## bond scission in CH₃CHCHN(CH₃)CH₃* to give N(CH₃)₂* and CH₃CHCH* on NiSi(010) with a mixed Ni–Si termination (axis convention b < a < c)
optB88-vdW//rev-vdW-DF2 results
remark: the same calculation in rev-vdW-DF2 missed its lab check
transition-state energy relative to the adsorbed reactant: 0.72 eV
transition-state energy referenced to the vapor-phase reactant: -1.25 eV

## reaction Pt(CH2CHCH2)2(g) → Pt(s) + 7/2 C(s) + 5/2 CH4(g)
rev-vdW-DF2 results
remark: this method missed its lab check, putting depositions too far uphill
reaction energy (electronic): -4.15 eV
Δ_rG at 200 °C, p_i = 1 bar for every gas: -4.97 eV
Δ_rG at 300 °C, p_i = 1 bar for every gas: -5.13 eV
Δ_rG at 400 °C, p_i = 1 bar for every gas: -5.27 eV

## non-crystalline Ga-Zn oxide of metal composition Ga:Zn = 2:1, Zn atom (bonded to 6 O; 3.92 Å from the defect) at an O vacancy with one H 2.5 Å away (charge -1; as H on metal; the missing O was bonded to 2 Ga and 2 Zn; the metals nearest to the vacant site are Zn at 1.6 Å, Ga at 2.1 Å, Ga at 2.2 Å, Zn at 2.4 Å and Ga at 3.6 Å)
LAK on r²SCAN geometries results
remark: such values missed their lab check; a learned potential made the glass; metals trap two of the electrons
C_Q (e²qQ/h) of ⁶⁷Zn: 6.3 MHz

## zircon (ZrSiO₄), cadmium dopant on a silicon site (Cd_Si)
HSE06 results
remark: this charge state isn't settled
shortest Cd–O bond length, q = +3: 2.03 Å
displacement of Cd from the lattice site in charge state +3: 1.79 Å

## Ru(0001) surface with a monolayer of hydrogen adsorbed at fcc hollow sites, Si atom (bonded to 3 O and C) of intact adsorbed (3-aminopropyl)triethoxysilane, coverage 0.63 per nm²
r²SCAN+rVV10 results
remark: at best metastable, as a reacted form is lower
distance from Si to its nearest bonded O neighbour: 1.63 Å
longest Si–O bond: 1.64 Å
length of the Si–C bond: 1.86 Å
z − z(top heavy atom of the adsorbate-free surface): 5.0 Å

## cubic In₂O₃, molybdenum–magnesium complex (Mo_In–Mg_In), charge +2, on the In site with 6 O at 2.18 Å and the In site with 6 O at 2.13 to 2.23 Å, atom: Mg with 6 O at 2.03 to 2.51 Å, part of the defect
PBEsol ΔSCF on r²SCAN geometries results
remark: such values missed their lab check, which had only other elements; the frozen core may make Mg's shifts 10 to 20% too large
Mg 2p core-level binding energy shift relative to substitutional Mg on the In site in charge state -1: 1.23 eV

## a single Ni adatom on Re(0001)
RPBE results
remark: the same calculation in r2SCAN+rVV10 missed its lab check on barriers
hopping barrier along the easiest diffusion direction: 0.391 eV

## monoclinic HfO₂, vacancy–lutetium complex (V_O–Lu_Hf), on the O site with 3 Hf neighbours at a mean 2.08 Å, net spin 0 μB at charge -1 and 1 μB at charge -2
HISS + one-dimensional multiphonon theory with HSE06 coupling results
remark: the pair isn't bound at some charges; such values missed their lab check badly, and real capture can be far faster
direct non-radiative multiphonon capture cross-section for electrons at 300 K, defect initially in charge state -1: 2.7e-18 cm²

## reaction CH3* → CH2* + H* on Si-terminated IrSi(011) (axes b < a < c) precovered with 8.9 CH3 per nm², 1.57 nm² cell
r²SCAN+rVV10//rev-vdW-DF2 results
remark: the same calculation in rev-vdW-DF2 missed its lab check on clean surfaces' barriers; the layer has a lower arrangement that the search missed
transition-state energy relative to the adsorbed reactant: 0.44 eV
reverse E_a relative to isolated adsorbed products: 1.04 eV
change in transition-state energy from the clean surface, with both energies relative to the gas: 0.64 eV

## ZnTe (F-43m) with P on 1.56% of the Te sites (2.8×10²⁰ cm⁻³), periodic array of neutral dopants, at the undoped r2SCAN+rVV10 lattice
r2SCAN results
remark: not checked against measurements
Δ(E_V − E_F) due to SOC for the undoped host with rigid bands at the same hole concentration p: 0.095 eV

## ordered Hf₀.₅Zr₀.₅O₂ (space group No. 7), oxygen–tantalum complex (Oᵢ–Ta_Hf), polar orthorhombic phase, Hf and Zr in alternate (001) planes, charge -2, spin 1/2, about C1 symmetry
HSE06 results
total spin-up minus spin-down population of the Hf atoms: 0.04 electrons
total spin-up minus spin-down population of the O atoms: 0.24 electrons
total spin-up minus spin-down population of the Ta atoms: 0.69 electrons
total spin-up minus spin-down population of the Zr atoms: 0.04 electrons

## the reaction Sc(N(CH3)2)2* → Sc(CH3NCH2)(N(CH3)2)* + H* on Sc/Si-terminated ScSi(010) (axes c < a < b)
optB88-vdW//rev-vdW-DF2 results
remark: this method puts whole depositions too far uphill
ΔE_rxn (species adsorbed separately): -0.49 eV

## ordered In₀.₅Ga₀.₅As, In recoil, CuAu-ordered zinc blende structure, bonded to 4 As, 144-atom cell at 0 K, kicked about 3° off [-1-1-1], 67° from pointing at a bonded neighbour, on a line that passes 2.1 Å from the As atom 4.3 Å ahead, one trajectory after a recoil of 9.09 eV
r²SCAN molecular dynamics results
number of arsenic vacancies remaining: 0.00
number of gallium vacancies remaining: 0.00
number of indium vacancies remaining: 1
number of displaced atoms remaining (interstitial, off-site or antisite): 1
number of same-species replacements: 0.00
final PKA distance d_final from its starting site: 4.9 Å

## bare Ag(111), ordered monolayer of the sulfonic acid C12H26O3S (R-SO3H → RSO3* + ½ H2, R = dodecyl), 4.63 molecules per nm², 1 per cell
rev-vdW-DF2 results
remark: this kind of calculation missed its lab check; such tilts were far too large
tail-group tilt (from surface normal): 37 deg

## hexagonal La₂O₃, vacancy–silicon complex (V_O–Si_La), charge +2, spin 1/2, on the O site with 6 La at a mean 2.73 Å, about Cs symmetry, nucleus: O with 4 La at 2.35 to 2.45 Å, 2.35 Å from the atom with the most spin
r²SCAN on HSE06 geometries results
C_Q(¹⁷O): -0.72 MHz
spin density integrated over the atom's Voronoi cell: 0.008 electrons

## a free-standing (210) film of 12 cation layers cut from antipolar orthorhombic (Pbca) ZrO2, indexed on a 10.1 × 5.3 × 5.1 Å cell, bare
r²SCAN+rVV10 results
remark: not checked against measurements
average bond distance in metal layer 1 counting inward from the surface (mean of top and bottom): 2.076 Å
average bond distance in metal layer 2 counting inward from the surface (mean of top and bottom): 2.146 Å
average bond distance in metal layer 3 counting inward from the surface (mean of top and bottom): 2.146 Å
average bond distance in metal layer 4 counting inward from the surface (mean of top and bottom): 2.150 Å
average bond distance in metal layer 5 counting inward from the surface (mean of top and bottom): 2.151 Å
average bond distance in metal layer 6 counting inward from the surface (mean of top and bottom): 2.151 Å

## a Si dangling bond (backed by two Si and one Ge) with added F near the interface of nitrided SiO2 on Si0.75Ge0.25(110) strained to Si, 0.7 Å into the Si0.75Ge0.25 from interface 1
r2SCAN results
remark: one site in one model; the site was built around H, so may be tight; a lower structure may be missing; not checked against measurements
detachment energy of fluorine as a free atom, with the charge state staying at 0: 5.73 eV
energy released on binding a free F atom when E_F lies at the top of the Si₀.₇₅Ge₀.₂₅ valence band: 5.73 eV
E_b vs. free F atom (E_F = E_v + E_g/2 in Si₀.₇₅Ge₀.₂₅, > 0 if bound): 5.73 eV
binding energy relative to an isolated F atom with the Fermi level at the conduction band minimum of Si₀.₇₅Ge₀.₂₅ (positive = bound): 5.63 eV

## alpha-Ga2O3 (space group R-3c), N on O's site, charge +5, N relaxed off the site, like an interstitial beside a vacancy, no free-carrier scattering, 1e20 defects/cm³
PBEsol (partly with r²SCAN force constants) + T-matrix and Boltzmann transport results
remark: the same calculation in r2SCAN missed its lab check on dopants that give free carriers; the defect's scattering is probably a little low
mean phonon-defect scattering rate τ⁻¹ at 1.5 THz from the force-constant perturbation V_K alone: 24 ns⁻¹
mean phonon-defect scattering rate τ⁻¹ at 2 THz from the force-constant perturbation V_K alone: 95 ns⁻¹
mean phonon-defect scattering rate τ⁻¹ at 3 THz from the force-constant perturbation V_K alone: 390 ns⁻¹
mean phonon-defect scattering rate τ⁻¹ at 4 THz from the force-constant perturbation V_K alone: 240 ns⁻¹
mean phonon-defect scattering rate τ⁻¹ at 6 THz from the force-constant perturbation V_K alone: 250 ns⁻¹
mean phonon-defect scattering rate τ⁻¹ at 8 THz from the force-constant perturbation V_K alone: 270 ns⁻¹

## InGaZnO4 (R3m) with Sb on 4% of the Zn sites (4.9×10²⁰ cm⁻³), crystal with Ga and Zn in separate layers, periodic array of neutral dopants, at the undoped r2SCAN lattice, site symmetry m, no spin-orbit coupling
TASK on r²SCAN geometries results
remark: not checked against measurements
penetration of the Fermi level into the rigid conduction band of the undoped host filled with as many electrons: 0.714 eV
electronic density of states at E_F from the undoped band structure, rigidly filled with the same number of conduction electrons: 1.2e+21 per eV per cm³

## gaseous YH(OiPr)2, name: hydridodiisopropoxoyttrium
r²SCAN-D4//ωB97X-D3(BJ) results
remark: not checked against measurements
ionization energy without geometry relaxation: 8.05 eV
adiabatic ionisation potential (AIP) for forming the rearranged cation: 6.99 eV
electron affinity at the fixed neutral geometry: 0.49 eV
AEA: 0.71 eV
anion VDE: 0.80 eV

## bare bixbyite Y2O3(111), reaction YCl3* + CH3CN(g) → YCl3(CH3CN)* at a top Y atom (originally bonded to 5 O), 1.94 nm² cell
HSE06-D3(BJ)//r²SCAN+rVV10 results
remark: not checked against measurements; a state may be metastable
ligand uptake energy (negative = exothermic): 0.01 eV

## Pd2Si (space group P-62m), Sb on Si's site, the lowest of the inequivalent sites, rich limits set by the pure elements or spontaneous vacancies, ignoring other compounds
optB86b-vdW on r²SCAN geometries results
remark: not checked against measurements
solution energy of Sb under Pd-rich conditions, relative to bulk Sb: -1.20 eV
solution energy of Sb under Si-rich conditions, relative to bulk Sb: 0.82 eV

## aniline adsorbed on GaN(0001), with H on three in four of the top Ga atoms, coverage 0.95 per nm², intact
ωB97M-V//r²SCAN+rVV10 results
remark: not checked against measurements; the slab has an unscreened polarization field; a bond of the surface opens
energy of adsorption, negative when adsorption is favorable: -2.06 eV

## Ir (space group No. 225), randomly distributed substitutional Hf on Ir sites, 12.0 per 100 lattice sites
PBEsol results
typical Hf–Hf NN distance: 2.95 Å
typical d_NN(Hf→Ir): 2.68 Å
typical Ir–Ir NN distance: 2.68 Å